Calculated properties

compound	symmetry	case	theory	energy difference ΔE with respect to the R-3m arrangement having 25% dissimilar-atom pairs [meV per atom]
rhombohedral Pb2STe	R-3m, no. 166	R3m order with 50% unlike pairs	PET-OMAD-S (machine-learned potential)	-1.367
rhombohedral PtSSe	R3m, no. 160	R3m order with 12% unlike pairs	r2SCAN+D3(BJ)	2.276